Computed values

Formula & Symmetry & Case & Theory & Result \\
\hline
tetragonal BaSrLu2O5 & P4/mmm, no. 123 & - & HSE06 hybrid DFT & average volume per atom 16.4 Å³ per atom \\
rhombohedral Zn3FeAlO6 & R3m, no. 160 & - & r²SCAN+U & crystal density 5.16 g/cm^3; signed distance to the hull of all other phases (positive above) 130 meV/atom \\
Rb2Ti2O5 & C2/m & - & r²SCAN+rVV10 & bulk modulus 70 GPa \\
tetragonal Ti2IrH2 & I4/mmm, no. 139 & - & rev-vdW-DF2 & ΔHf -0.67 eV atom⁻¹ \\
monoclinic ordered K0.5Na0.5Si4 & P2/m, no. 10 & compare: elements & DFT-LDA & V_LDA 23.08 Å³ per atom; LDA-calculated formation enthalpy ΔHf at 0 K 0.017 eV atom⁻¹ \\
Sr4OBr6 & P63mc & - & r²SCAN+rVV10 & average volume per atom 28.6 Å³ per atom \\
monoclinic Pb8Te7I2 & Cm, no. 8 & - & GGA-PBEsol & net magnetization 0.00 μB per atom \\
trigonal ZnGeTeO6 & P312, no. 149 & - & r2SCAN meta-GGA & average volume per atom 10.8 Å³ per atom \\
orthorhombic zinc silicon nitride & Pna21, no. 33 & - & GGA-PBE & ΔHf -0.76 eV atom⁻¹ \\
NbMnH3 & Cmcm & - & r2SCAN meta-GGA & ΔHf -0.08 eV atom⁻¹ \\
rhombohedral Ce2FeRu3 & R-3m, no. 166 & - & GGA-PBEsol & common logarithm of the Kondo scale TK in K 4.0; empty-shell (4f⁰) fraction of cerium in the Kondo model 42 %; mean 4f hybridization function Δ(E) between EF − 3 eV and EF 302 meV \\
triclinic Hf4TaNb3O18 & P1, no. 1 & - & r²SCAN+rVV10 & crystal density 9.15 g/cm^3; signed distance to the hull of all other phases (positive above) -8 meV/atom \\